First-principles data

According to DFT-HSE06, Mg2CdC3N6 (C2/m) (remark: doubtful: it includes the strain energy of another functional's geometry) has an excess enthalpy over a mechanical mixture of R-3m MgCN2 and R-3m CdCN2 of 4.959 meV atom⁻¹.